DD-r²SCANH with spin-orbit coupling run on cubic antiperovskite BiCa₃N finished: bandgap difference (lowest direct − fundamental, DD-r2SCANH) = 0.00 eV
r²SCAN run on SrTaF₇ (strontium tantalum fluoride) (P2₁/m, no. 11) finished: rigidity modulus = 31 GPa, modulus of elasticity = 80 GPa
r²SCAN run on intermetallic Ca₃Ga₃Al (Imm2, no. 44) finished: mean atomic volume = 24.6 Å³/atom
r²SCAN run on ordered ZnSnSb₁.₅P₀.₅ (C2, no. 5) finished: rigidity modulus = 30 GPa, modulus of elasticity = 76 GPa
r²SCAN+rVV10 run on NbSeS (P3̄m1, no. 164) finished: mean atomic volume = 21.0 Å³/atom
GGA-PBEsol run on HgSnAs2 (I-42d), temperature: 300 finished: τ_4ph⁻¹/τ_tot⁻¹ of heat-carrying modes (300 K, BTE, PBEsol) = 37.8 %, thermal-conductivity-weighted median phonon mean free path Λ50 at room temperature (Boltzmann transport, PBEsol) = 32.5 nm
Boltzmann equation in r²SCAN, with Hg's mass set to 45 run on mercury(II) molybdate (C2/c, no. 15), temperature: 300, mass of: Hg, mass: 45.0 finished: relative coherence contribution to the lattice thermal conductivity at room temperature (BTE, r2SCAN, one element's mass changed) = 7.59 %, 4-phonon to total scattering rate ratio τ_4ph⁻¹/τ_tot⁻¹ for heat-carrying modes with one element's mass rescaled (phonon BTE, r2SCAN, 300 K) = 13.3 %, phonon mean free path at 50% cumulative lattice thermal conductivity at room temperature (BTE, r2SCAN, one element's mass changed) = 15.7 nm, κph,a (300 K, r2SCAN BTE, modified mass for one atomic species) = 5.77 W/(m K), r2SCAN lattice thermal conductivity κ_lat in the b direction at room temperature from the Boltzmann transport equation with one element's mass altered = 1.89 W/(m K), κL along c at room temperature (r2SCAN BTE, mass of one atomic species changed) = 4.63 W/(m K)
Boltzmann equation in r²SCAN run on YAgO₂ (yttrium silver oxide) (P6₃/mmc, no. 194) finished: coherence fraction κC/(κP + κC) at room temperature from r2SCAN BTE calculations = 0.93 %, κL anisotropy (max/min) at room temperature from the r²SCAN phonon BTE = 1.78, smallest eigenvalue of the κL tensor at room temperature (r2SCAN-BTE) = 14.86 W/(m K), average phonon linewidth-to-frequency ratio at room temperature from the Boltzmann transport equation with r2SCAN = 1.52 %, mean phonon thermal conductivity at room temperature calculated with the r2SCAN functional = 18.7 W/(m K)
r²SCAN+rVV10 run on GeAs3S6 (R3), (0001) surface finished: γ_surf = 0.19 J m⁻²
r²SCAN's bands fitted to HSE06's (with spin-orbit coupling) run on bismuth orthoborate (P2₁/c, no. 14) finished: E_CBM − E_VBM of the bands used (HSE06+SOC) = 3.94 eV
r²SCAN+rVV10 run on BiCuP2Te6 (R-3) finished: mass density = 5.94 g/cm^3, E_hull (compound itself excluded from the hull) = 132 meV per atom, E_coh per atom = 2.87 eV per atom
r²SCAN+U run on VLi₅Si₂O₈ (C2, no. 5) (remark: the magnetic order is undecided) finished: magnetic moment per atom = 0.12 μB/atom
HSE06+D3 run on Y2Te2Se (P-3m1) finished: theoretical VBM–CBM gap = 1.10 eV
r²SCAN+U run on CuKCs₂F₆ double perovskite finished: mean atomic volume = 17.9 Å³/atom
HSE06 run on NaNb3O8 (P21/c) finished: ΔEf = -2.69 eV per atom
perturbation theory (r²SCAN) run on Sb₂TeS₂ (R3̄m, no. 166) finished: electronic relative permittivity εel provided to AMSET = 20.6
r²SCANh run on Si₃As₄ (P4̄3m, no. 215) finished: clamped-ion dielectric permittivity ε(∞) = 12.28, lowest optical phonon frequency ω_opt(Γ) = 106 1/cm, highest Γ-point phonon frequency including LO–TO splitting = 444 1/cm
HSE06 run on α-germanium selenide (Pnma, no. 62) finished: theoretical VBM–CBM gap = 1.14 eV [measured: band gap 1.16 eV (orthorhombic)]
r²SCAN run on double perovskite barium manganese tungstate (Fm3̄m, no. 225) finished: theoretical smallest valence-to-conduction band separation at the same k-point = 1.65 eV
r²SCAN run on intermetallic Y₄PtIn (F4̄3m, no. 216) finished: √⟨v_F²⟩ = 1.57 10⁵ m/s, Drude plasma frequency for E ∥ a = 1.46 eV, plasma frequency along the b axis = 1.46 eV, plasma frequency ωp along c = 1.46 eV
Meep, on r²SCAN run on β-nickel diarsenide finished: contrast of the reticle's dense line/space pattern = 93.6 %, reticle-induced offset in best focus between two pitches = 10.1 nm
a thermal average over PBEsol's bands (fitted to HSE06's, with spin-orbit coupling) run on NaCd₂InTe₄ (sodium cadmium indium telluride) (I4̄2m, no. 121) finished: m*_cond (electrons, HSE06 bands) = 0.149 m0
r²SCAN run on Pd6Ag2S (Fm-3m) finished: mean atomic volume = 16.0 Å³/atom
r²SCAN+U run on Cr₂CoMgBa₂F₁₄ (C2/c, no. 15) finished: mean atomic volume = 12.9 Å³/atom